Simulation summary

We ran HSE06+D3(BJ) on a 2D form of STeW and found that its theoretical VBM–CBM gap is 1.83 eV.

We ran DFT (PBEsol) on a 2D form of Ge2SbScSe5 (-2% biaxial strain in its plane) (remark: doubtful) and found that its conduction-band effective mass is 0.74 m0.

When C6Ta4TiW [C2/m] (+2.4% biaxial strain in the (100) plane) is calculated with r2SCAN meta-GGA, the DOS near EF (about ±0.4 eV) is 0.323 states/eV per atom, the energy relative to the unstrained structure is 23.82 meV/atom and the mean in-plane stress σ∥ (positive = tensile) is 14.40 GPa.

We ran DFT (PBEsol) on barium hypomanganate (Ba3Mn2O8) [R-3m] (+1.5% uniaxial strain along [0001]) (remark: doubtful) and found that its harmonic mean of the directional hole effective masses is 4.856 m0.

We ran r2SCAN meta-GGA on HfN3Nb2 [P4/mmm] (at 1.5 GPa) and found that its DOS near EF (about ±0.4 eV) is 0.432 states/eV per atom.

When Zr2Ni [I4/mcm] (-1.2% biaxial strain in the (001) plane) is calculated with EAM (force field), the energy relative to the unstrained structure is 2.449 meV/atom and the mean in-plane stress σ∥ (positive = tensile) is -1.880 GPa.

We ran r2SCAN meta-GGA on Ba2Cu3O8Y [P4/mmm] (+0.75% biaxial strain in the (100) plane) and found that its DOS near EF (about ±0.4 eV) is 0.462 states/eV per atom, its energy relative to the unstrained structure is 0.677 meV/atom and its mean in-plane stress σ∥ (positive = tensile) is 1.405 GPa.

When GeSi4C5 [R3m] is calculated with DFT (PBE), the length of lattice vector a is 3.125 Å, the length of lattice vector c is 38.40 Å, the calculated density is 3.758 g/cm^3, the average nearest-neighbor distance is 1.904 Å, the d_min(Ge–first shell) is 1.940 Å and the maximum first-shell bond length around germanium is 2.002 Å.

When zinc-blende AlP [F-43m] (+3% biaxial strain in the (111) plane, other dimensions held) is calculated with DFT (PBEsol) (remark: without LO-TO splitting), the highest Γ-point phonon frequency is 411 1/cm. Measurements on unstrained AlP (sphalerite, F-43m) find a zone-centre TO phonon of 439 cm⁻¹ (298 K).

When tantalum monoarsenide (TaAs) [Fm-3m] is calculated with PW91, the DOS near EF (about ±0.2 eV) is 0.835 states/eV per atom and the Fermi-surface average of vF is 5.860 10⁵ m/s.

We ran DFT (PBEsol) on ordered Sn0.5Ge0.5O2 [Cmmm] (+1.5% shear strain between [100] and [001]) (remark: without LO-TO splitting) and found that its highest Γ-point phonon frequency is 775 1/cm.

When Li2Fe3TeO8 [P63mc] (+4.5% biaxial strain in the (0001) plane) is calculated with MACE-MPA-0 (machine-learned potential), the mean atomic volume is 11.8 A^3/atom.

When ordered Hf0.5Ti0.5Ge [Pmma] is calculated with PW91, the DOS near EF (about ±0.2 eV) is 0.488 states/eV per atom.

When As5K3O9 [P31m] is calculated with BLYP, the theoretical VBM–CBM gap is 3.07 eV.

We ran revPBE+D3(BJ) on HAuO2 [Pnnm] (at 10 GPa) (remark: doubtful: it includes the strain energy of another functional's geometry) and found that its enthalpy with the Pmn21 phase taken as zero is 1.680 meV/atom.

We ran rev-vdW-DF2 on Al3B5N8 [C2] (+3% biaxial strain in the (100) plane, other dimensions held) and found that its mean in-plane stress σ∥ (positive = tensile) is 20.20 GPa.

When GeN4Si2 [Pm] (+0.8% biaxial strain in the (001) plane) is calculated with PBE0@PBE, the theoretical minimum vertical band gap is 5.835 eV.

We ran HSE06 hybrid DFT on O4PbSi [Cmmm] and found that its theoretical VBM–CBM gap is 1.25 eV.

We ran r2SCAN meta-GGA on Hf2LaO6Rb [P4/mmm] and found that its theoretical VBM–CBM gap is 3.64 eV.

We ran AM05 on In3AlN4 [P3m1] and found that its theoretical VBM–CBM gap is 0.30 eV.

We ran DFT (PBE) on a 2D form of GeIn2S2Te2 (on the lattice of GeBi2S2Te2) and found that its theoretical VBM–CBM gap is 0.00 eV.

When Eu3La4Pd3 [P63mc] is calculated with PBE+U, the mean atomic volume is 32.4 A^3/atom.

We ran PBE+D3 on CGeSiSn [Pmm2] and found that its DOS near EF (about ±0.2 eV) is 0.286 states/eV per atom and its Fermi-surface average of vF is 8.200 10⁵ m/s.

When I2MoP2V [P-6m2] (at 0.5 GPa) is calculated with DFT (PBEsol), the DOS near EF (about ±0.2 eV) is 0.912 states/eV per atom, the degree of spin polarisation around EF is 57.38 % and the highest spin moment of any atom is 1.378 μ_B.